First-principles data

Pb$_2$GeTe$_2$F$_2$ (P-4m2, tetragonal) by BLYP → harmonic mean of the directional hole effective masses 1.386 m0
BaBi$_2$O$_6$ (barium bismuth oxide) (P-31m, trigonal) by r2SCAN (remark: doubtful) → harmonic mean of the directional hole effective masses 2.362 m0